Calculations on Au$_{6}$GeMg (P4/mmm) with DFT (LDA) yield a density of states within about 0.4 eV of the Fermi energy of 0.366 states/eV per atom.
With r2SCAN+rVV10, we obtain for Mo$_{3}$NbTi$_{2}$ (C2) a density of states within about 0.4 eV of the Fermi energy of 0.882 states/eV per atom.
Calculations on a neutral Zr vacancy (site 2 of 2) in ZrMoN2 (R-3) (48-atom cell) with DFT (LDA) yield a density of states within about 0.4 eV of the Fermi energy of 0.354 states/eV per atom.
Calculations on a neutral Se vacancy (site 3 of 3) in TaWSSe3 (P-6m2) (36-atom cell) with optB88-vdW yield a density of states within about 0.4 eV of the Fermi energy of 0.438 states/eV per atom.
With r2SCAN+D3(BJ), we obtain for a neutral tantalum vacancy (site 1 of 2) in C$_{5}$Ta$_{3}$V$_{2}$ (R$\bar{3}$m) (simulation box of 40 atoms) a density of states within about 0.4 eV of the Fermi energy of 0.336 states/eV per atom.
Calculations on CrHfN (P4/nmm) with DFT-PBEsol yield a density of states within about 0.4 eV of the Fermi energy of 0.517 states/eV per atom.
Calculations on Ge$_{3}$Mo$_{5}$ (C2/c) with r2SCAN+SOC yield a density of states within about 0.4 eV of the Fermi energy of 0.648 states/eV per atom.
Calculations on a neutral lanthanum vacancy in CaIrLa (Pnma) (simulation box of 24 atoms) with HSEsol yield a density of states within about 0.4 eV of the Fermi energy of 0.464 states/eV per atom.
With MS-PBEl, we obtain for gold at the platinum position (site 1 of 2) in Al$_{16}$Pt$_{7}$Ti$_{6}$ (Fm$\bar{3}$m) (1 out of 7) a density of states within about 0.4 eV of the Fermi energy of 0.320 states/eV per atom.
Calculations on nickel at the arsenic position in Ag$_{3}$AsO$_{4}$ (silver orthoarsenate) (P$\bar{4}$3n) (1 out of 4) with rMS-RPBEl yield a density of states within about 0.4 eV of the Fermi energy of 0.377 states/eV per atom, a spin polarization near E$_{F}$ of -24.61 %, a total spin magnetic moment of the cell of 5.011 Bohr magnetons and a maximum local spin moment of 1.876 Bohr magnetons.
Calculations on Co2Pd9Au (P4/mmm) with MS0 yield a density of states within about 0.4 eV of the Fermi energy of 1.182 states/eV per atom, a spin polarization near E$_{F}$ of -58.86 % and a maximum local spin moment of 2.326 Bohr magnetons.
Calculations on Te substituting for P (6-fold site) in Mo2P3 (P-6m2) (1 in 21) with r2SCAN-L yield a density of states within about 0.4 eV of the Fermi energy of 0.293 states/eV per atom.